First-principles data

HfTi$_{2}$Ge$_{2}$(101) surface in P4/mbm, film thickness 12.2 Å by r2SCAN -> vacuum work function 3.81 eV
La$_{2}$Pd$_{2}$Sn(100) surface in P4/mbm, film thickness 3.9 Å by r2SCAN+SOC -> vacuum work function 2.61 eV
In$_{2}$AlN$_{3}$(10$\bar{1}$0) surface in P$\bar{3}$m1, film thickness 10.9 Å by HSE06 (remark: doubtful) -> vacuum work function 5.03 eV
Ni$_{7}$GaAs$_{2}$(100) surface in I4/mmm, film thickness 5.4 Å by r2SCAN (remark: doubtful: the cells may differ in a second way, such as a distortion that only some of them made, so their differences needn't come from the stated change) -> vacuum work function 4.55 eV
MgYPd4Sn2 in R-3m, (11-20) surface, 6.9 Å film by r2SCAN+D3(BJ)-ATM -> vacuum work function 4.05 eV
Ca$_{3}$Mg$_{2}$Al$_{7}$, thin film exposing the (100) face, approximately 14 Å thick, indexed in the ordered unit cell, with Cd on the outermost Al sites by r2SCAN (remark: doubtful: a label or description may not fit the structure that was computed) -> vacuum work function 3.46 eV
Ag$_{5}$Se$_{4}$(001) surface in I4/m, film thickness 8.6 Å by vdW-DF-C09 -> vacuum work function 5.36 eV
MoPt$_{2}$(110) surface in Immm, film thickness 6.8 Å by HSE06 -> vacuum work function 5.24 eV
YNi$_{4}$ZnSn$_{2}$(11$\bar{2}$0) surface in R$\bar{3}$m, film thickness 4.2 Å by HISS -> vacuum work function 4.31 eV
La$_{5}$Ga$_{2}$(100) surface in C2/c, film thickness 8.0 Å by r2SCAN+D3(BJ) -> vacuum work function 2.57 eV
ScTiCo$_{2}$(110) surface in P4/mmm, film thickness 6.3 Å by r2SCAN (remark: doubtful) -> vacuum work function 4.12 eV
Ca2PdAu in Fm-3m, (110) surface, 10.0 Å film by HISS+SOC -> vacuum work function 2.85 eV
Pd$_{3}$AuZn(001) surface in C2/c, film thickness 9.0 Å by SG4 -> vacuum work function 5.00 eV
Zr2PtGe2 in P4/mbm, (100) surface, 13.1 Å film by optB88-vdW -> vacuum work function 3.70 eV
Sr$_{4}$IrAu(101) surface in P4/mmm, film thickness 4.2 Å by r2SCAN (remark: doubtful) -> vacuum work function 2.29 eV
VMo$_{6}$(0001) surface in R$\bar{3}$m, film thickness 12.6 Å by HISS -> vacuum work function 3.91 eV
BaCuSe$_{2}$, thin film exposing the (001) face, approximately 9 Å thick, indexed in the ordered unit cell, with S on the outermost Se sites by HSE06 -> vacuum work function 5.04 eV
Y$_{5}$AgIn$_{4}$(101) surface in P4/mmm, film thickness 10.5 Å by PBEsol -> vacuum work function 3.68 eV
Mg$_{8}$In$_{3}$(100) surface in C2/m, film thickness 9.6 Å by TM -> vacuum work function 3.72 eV
Ag$_{7}$Cu$_{2}$(100) surface in C2/m, film thickness 8.6 Å by PBEsol -> vacuum work function 4.39 eV
AuAg$_{4}$, thin film exposing the (110) face, thickness ≈ 9 Å, indexed as {210} in the underlying cubic cell, Pd substituted for the outermost Ag by BEEF-vdW -> vacuum work function 4.78 eV
VSn4Se10 in C2/m, sheet, 1 layer by rVV10 -> vacuum work function 5.79 eV
MgTa$_{4}$Rh$_{5}$(101) surface in P4/mmm, film thickness 11.4 Å by HSE06 -> vacuum work function 4.03 eV
Sr2PdIn2, (001) film, about 11 Å thick (on the ordered crystal's own axes), with Ga for the outermost In by HSE06 -> vacuum work function 2.83 eV
Pt$_{3}$SeTe$_{5}$(10$\bar{1}$0) surface in P31m, film thickness 6.0 Å by SG4 -> vacuum work function 4.96 eV
UNi$_{2}$(10$\bar{1}$0) surface in P6$_{3}$/mmc, film thickness 8.4 Å by PBEsol -> vacuum work function 3.63 eV
InSbSe$_{3}$, Ti on the In site (TiIn) in a sheet, on 1 of 4 sublattice sites by TPSS -> vacuum work function 4.86 eV
ScMoO$_{2}$(11$\bar{2}$0) surface in R$\bar{3}$m, film thickness 7.6 Å by r2SCAN+rVV10 -> vacuum work function 2.02 eV
Zr$_{2}$PtSi$_{2}$(100) surface in Immm, film thickness 3.8 Å by r2SCAN -> vacuum work function 3.98 eV
RbNa$_{2}$Bi(110) surface in Fm$\bar{3}$m, film thickness 16.9 Å by LDA -> vacuum work function 3.05 eV
CaPd4Sn2 in I4/mcm, (101) surface, 5.8 Å film by PBEsol -> vacuum work function 4.17 eV
W$_{5}$Mo$_{4}$, thin film exposing the (100) face, about 9 Å thick, with cobalt in place of the outermost tungsten by r2SCAN -> vacuum work function 4.24 eV